ωB97M-V/SMD//B3LYP-D4 run on second activated complex in the rupture of the Si–N bond of SiF3–NHSiH3 (a cluster mimicking silicon nitride) by OH⁻ in aqueous medium, no further explicit waters, etchant at 1 mol/L, associative path; at this point: Si-N breaks and H transfer finished: Wiberg bond index of the Si–N bond to the leaving group = 0.40, IAO charge on the central Si atom = 1.97 e, IAO partial charge of the leaving nitrogen atom = -1.11 e
ωB97M-V/SMD//B3LYP-D4 run on second intermediate in the aqueous cleavage of the Si-N bond of Si(OH)F2-NHSiH3 (a cluster model of silicon nitride) by two HF, 3 further explicit waters, etchant at 1 mol/L, its parts already together, associative path; at this point: adduct finished: Wiberg bond index of the Si–N bond to the leaving group = 0.44, IAO charge on the central Si atom = 2.01 e, IAO partial charge of the leaving nitrogen atom = -0.95 e
ωB97M-V/SMD//B3LYP-D4 run on the fifth transition state in the aqueous cleavage of the Si-N bond of Si(NHSiH3)(NH2)2-NH2 (a cluster model of silicon nitride) by HF with HCl, 3 further explicit waters, etchant at 1 mol/L, its parts already together, associative path; at this point: Si-N breaks finished: Wiberg bond index of the Si–N bond to the leaving group = 0.07, IAO charge on the central Si atom = 1.85 e, IAO partial charge of the leaving nitrogen atom = -0.87 e
ωB97M-V/SMD//B3LYP-D4 run on third transition state for Si–N bond breaking in silicon nitride wet etching by aqueous HF (cluster model SiF3-N(SiH3)2), 6 further explicit waters, etchant at 1 mol/L, associative path; at this point: 2 H transfers finished: Wiberg bond index of the Si–N bond to the leaving group = 0.58, IAO charge on the central Si atom = 1.93 e, IAO partial charge of the leaving nitrogen atom = -1.29 e
ωB97M-V/SMD//B3LYP-D4 run on third transition state in the aqueous cleavage of the Si-N bond of Si(NHSiH3)(OH)2-NHSiH3 (a cluster model of silicon nitride) by HO2⁻ (keeping its O-O bond), 3 further explicit waters, etchant at 1 mol/L, associative path; at this point: Si-N breaks finished: Wiberg bond index of the Si–N bond to the leaving group = 0.19, IAO charge on the central Si atom = 1.82 e, IAO partial charge of the leaving nitrogen atom = -0.98 e
ωB97M-V/SMD//B3LYP-D4 run on second intermediate in the aqueous cleavage of the Si-N bond of Si(CH3)(NH2)2-NHSiH3 (a cluster model of SiCN) by H3PO4 with H3O⁺, 3 further explicit waters, etchant at 1 mol/L, its parts already together, associative path; at this point: adduct finished: Wiberg bond index of the Si–N bond to the leaving group = 0.46, IAO charge on the central Si atom = 1.68 e, IAO partial charge of the leaving nitrogen atom = -0.94 e, Si-O WBO (newly formed bond) = 0.71
ωB97M-V/SMD//B3LYP-D4 run on intermediate 3 for the OH⁻-mediated scission of the Si–N bond in SiF3–NHSi(CH3)3 (model cluster for SiCN) in water, 3 further explicit waters, etchant at 1 mol/L, associative path; at this point: adduct finished: Wiberg bond index of the Si–N bond to the leaving group = 0.40, IAO charge on the central Si atom = 1.95 e, IAO partial charge of the leaving nitrogen atom = -0.93 e, Si-O WBO (newly formed bond) = 0.90
ωB97M-V/SMD//B3LYP-D4 run on second activated complex in the rupture of the Si–N bond of Si(OH)3–NHSiH3 (a cluster mimicking silicon nitride) by OH⁻ in aqueous medium, 2 further explicit waters, etchant at 1 mol/L, associative path; at this point: H transfer finished: Wiberg bond index of the Si–N bond to the leaving group = 0.47, IAO charge on the central Si atom = 1.83 e, IAO partial charge of the leaving nitrogen atom = -1.06 e
ωB97M-V/SMD//B3LYP-D4 run on second transition state in the aqueous cleavage of the Si-N bond of SiF3-N(SiH3)2 (a cluster model of silicon nitride) by water (helped by acetic acid), 3 further explicit waters, etchant at 1 mol/L, associative path; at this point: H transfer finished: Wiberg bond index of the Si–N bond to the leaving group = 0.74, IAO charge on the central Si atom = 1.97 e, IAO partial charge of the leaving nitrogen atom = -1.33 e
ωB97M-V/SMD//B3LYP-D4 run on fourth transition state in the aqueous cleavage of the Si-N bond of Si(NHSiH3)(NH2)2-NHSiH3 (a cluster model of silicon nitride) by HF with H3PO4, 3 further explicit waters, etchant at 1 mol/L, its parts already together, associative path; at this point: Si-N breaks finished: Wiberg bond index of the Si–N bond to the leaving group = 0.12, IAO charge on the central Si atom = 1.81 e, IAO partial charge of the leaving nitrogen atom = -1.00 e
ωB97M-V/SMD//B3LYP-D4 run on the second intermediate in the aqueous cleavage of the Si-N bond of Si(OSiH3)2(NH2)-NHSiH3 (a cluster model of silicon oxynitride) by H3PO4 with H3O⁺, 3 further explicit waters, etchant at 1 mol/L, its parts already together, associative path; at this point: adduct finished: Wiberg bond index of the Si–N bond to the leaving group = 0.44, IAO charge on the central Si atom = 1.86 e, IAO partial charge of the leaving nitrogen atom = -0.92 e
ωB97M-V/SMD//B3LYP-D4 run on the intermediate in the aqueous cleavage of the Si-N bond of Si(NHSiH3)(NH2)2-NHSiH3 (a cluster model of silicon nitride) by HO2⁻ (keeping its O-O bond), 3 further explicit waters, etchant at 1 mol/L, associative path; at this point: adduct finished: Wiberg bond index of the Si–N bond to the leaving group = 0.68, IAO charge on the central Si atom = 1.68 e, IAO partial charge of the leaving nitrogen atom = -1.15 e, Si-O WBO (newly formed bond) = 0.43
ωB97M-V/SMD//B3LYP-D4 run on the first transition state in the aqueous cleavage of the Si-N bond of Si(NHSiH3)2(NH2)-NHSiH3 (a cluster model of silicon nitride) by H3PO4 with H3O⁺, 3 further explicit waters, etchant at 1 mol/L, its parts already together, associative path; at this point: Si-O forms finished: Wiberg bond index of the Si–N bond to the leaving group = 0.83, IAO charge on the central Si atom = 1.72 e, IAO partial charge of the leaving nitrogen atom = -1.16 e, WBI(Si–O, forming) = 0.18
ωB97M-V/SMD//B3LYP-D4 run on first intermediate in the aqueous cleavage of the Si-N bond of SiF2-NH in the ring SiF2NH(SiH2NH) (a cluster model of silicon nitride) by water, 3 further explicit waters, in pure water, associative path; at this point: adduct finished: Wiberg bond index of the Si–N bond to the leaving group = 0.59, IAO charge on the central Si atom = 1.89 e, IAO partial charge of the leaving nitrogen atom = -1.19 e, Si-O WBO (newly formed bond) = 0.53
ωB97M-V/SMD//B3LYP-D4 run on transition state 3 for aqueous-phase rupture of the Si–N bond by H2F3⁻ in a Si(NH2)3-NH2 cluster representing silicon nitride, 3 further explicit waters, etchant at 1 mol/L, associative path; at this point: Si-N breaks finished: Wiberg bond index of the Si–N bond to the leaving group = 0.04, IAO charge on the central Si atom = 1.89 e, IAO partial charge of the leaving nitrogen atom = -0.88 e